Simulation summary

Q: What does r²SCAN give for magnesium cadmium zinc sulfide (MgCdZn2S4) [Amm2] (+3.6% biaxial strain in the (010) plane, other dimensions held)?
A: The effective mass of electrons is 0.19 mₑ.

Q: What does GGA-PBE give for calcium tin sulfide (CaSnS3) [R3m]?
A: The effective mass of electrons is 0.55 mₑ.

Task: estimate the optB88-vdW result for alpha-SnSe [Pnma].
Answer: effective mass of electrons 0.15 mₑ

Q: What does BLYP give for KSrHfBiO6 [F-43m] (remark: doubtful)?
A: The effective mass of electrons is 0.36 mₑ.

Task: estimate the optB88-vdW result for scandium indium nitride (Sc6InN7) [R-3m].
Answer: effective mass of electrons 0.33 mₑ

Q: What does r²SCAN+SOC give for magnesium tin zinc oxide (MgSn2ZnO4) [P4/nmm]?
A: The effective mass of electrons is 0.43 mₑ.

Q: What does GGA-PBEsol give for MgSnZn2O4 [P-42m] (-0.8% uniaxial strain along [001])?
A: The effective mass of electrons is 0.41 mₑ.

Task: estimate the mBJ result for Ruddlesden-Popper Sr2SnO4 [I4/mmm].
Answer: effective mass of electrons 0.45 mₑ

Q: What does GGA-PBEsol give for thortveitite-type indium germanate [C2/m] (-1.2% uniaxial strain along [001])?
A: The effective mass of electrons is 0.24 mₑ.

Q: What does GGA-PBE give for tetragonal PTO [P4mm] (+2% biaxial strain in the (001) plane) (remark: doubtful)?
A: The effective mass of electrons is 0.76 mₑ.

Task: estimate the DFT-LDA result for Si2CO6 [C2] (+2.4% uniaxial strain along [010]).
Answer: effective mass of electrons 0.55 mₑ

Task: estimate the GGA-PBEsol result for MgZn3Se2Te2 [P3m1] (+2.4% biaxial strain in the (0001) plane, other dimensions held).
Answer: effective mass of electrons 0.12 mₑ